DFT results

DFT-r2SCAN run on B2 CoSi, Zn incorporated on the Si sublattice, 1/16 substitution (remark: doubtful) finished: ΔE_sub = -0.6 eV
DFT-HSE06 run on Mg4MnNi7 (P2/m), large pair separation (remark: doubtful) finished: spin polarisation in the vicinity of the Fermi level = -5.27 %, total spin magnetic moment of the cell = 15.06 μ_B
DFT-PBEsol run on BaNi2Ga2 (I4/mmm), (100) surface, 10.4 Å film finished: electron work function = 3.3 eV
HSE12s run on trigonal Na3InCl6 finished: calculated VBM–CBM gap = 5.5 eV
DFT-HSE06 run on Mg2PtSn(0001) slab (P6_3/mmc), d_slab = 16.9 Å (remark: doubtful: it includes the strain energy of another functional's geometry) finished: E_surf = 1.0 J/m^2
HISS run on Co3Al2Si (P4/mmm), (110) surface, 5.9 Å film finished: D(E) averaged from about 0.2 eV below to about 0.2 eV above EF = 0.204 states/eV per atom, spin polarisation in the vicinity of the Fermi level = 22.63 %, largest single-site spin moment (m_max) = 1.807 μ_B
AM05 run on CaScTiPt2 (I-4m2), Ta incorporated on the Sc sublattice, 1/5 substitution (remark: doubtful: it includes the strain energy of another functional's geometry) finished: ΔE_sub = 1.2 eV
DD-RSH-CAM run on Hg2ZnS3 (C2), Cu incorporated on the Hg sublattice, 1/8 substitution finished: calculated highest occupied to lowest unoccupied eigenvalue gap = 2.676 eV, total spin magnetic moment of the cell = 1 μ_B, largest single-site spin moment (m_max) = 0.793 μ_B
DFT-HSE06 run on Y2MnGa3(10-10) slab (P6_3/mmc), d_slab = 4.8 Å finished: spin polarisation in the vicinity of the Fermi level = 24.04 %, largest single-site spin moment (m_max) = 4.197 μ_B
DFT-r2SCAN run on PtAu3 (P-6m2), Co incorporated on the Pt sublattice, 1/9 substitution (remark: doubtful: the run may have ended in a false, metastable or unconverged electronic or spin state) finished: ΔE_sub = 0.5 eV
DFT-PBEsol run on NiCoRuSi2 (Pmma) (remark: doubtful: the cell and its end members may not have kept one structure) finished: excess enthalpy over a mechanical mixture of Pmma NiCo2Si2 and Pmma NiRu2Si2 = -27.85 meV/atom
DFT-HSE06 run on Cd4Se3S (Amm2) finished: calculated VBM–CBM gap = 1.7 eV
HISS run on MgCdS2 (P-4m2), (100) surface, 14.2 Å film finished: calculated VBM–CBM gap = 3.6 eV
DFT-r2SCAN run on Cd2In2O5 (R3m), neutral O vacancy (site 4 of 5), simulation box of 36 atoms finished: mean radial shift ⟨Δr⟩ of the defect's first neighbours (negative if inward) = -0.109 angstrom, largest displacement of a host atom = 0.369 angstrom
DFT-PBEsol run on SrAgIn2 (Cmcm), neutral Ag-on-In antisite, 32-atom cell, from the pure elements finished: ΔEf = 0.5 eV
DFT-PBEsol run on Ta5Si3 (Fmmm), Cd incorporated on the Ta sublattice (4-fold site), 1/20 substitution finished: D(E) averaged from about 0.4 eV below to about 0.4 eV above EF = 0.383 states/eV per atom
DFT-r2SCAN run on GeSi4 (I41/amd), Al substituting for Ge, 1 in 10 finished: calculated widest gap in the density of states around EF = 0.604 eV, calculated highest occupied to lowest unoccupied eigenvalue gap = 0.000 eV; vs expt.: Si0.8Ge0.2 (alloy, amorphous): optical gap 1.62 eV (film, hydrogenated (a-Si1-xGex:H), glow discharge)
DFT-PBEsol run on La2O(110) slab (P4/mmm), d_slab = 10.2 Å finished: E_surf = 0.8 J/m^2
DFT-r2SCAN run on K2CuVS4(100) slab (Fddd), d_slab = 5.3 Å finished: ionization potential (IP) = 3.9 eV
HLE16 run on MgTaRuIr(110) slab (F-43m), d_slab = 15.4 Å finished: calculated VBM–CBM gap = 0.0 eV
DFT-r2SCAN run on ScTlGeCl6 (P312) finished: harmonic mean of the directional hole effective masses = 2.781 m_e
PBEsol+D3 run on CaHg, (110) film, about 10 Å thick finished: electron work function = 3.3 eV
DFT-HSE06 run on Y2CrMnO6(010) slab (P2_1/c), d_slab = 8.5 Å (remark: not the ground state) finished: calculated VBM–CBM gap = 2.7 eV
DFT-PBEsol run on W6PtNi (P4/mmm), Fe incorporated on the Ni sublattice, 1/4 substitution (remark: doubtful) finished: total spin magnetic moment of the cell = 1.821 μ_B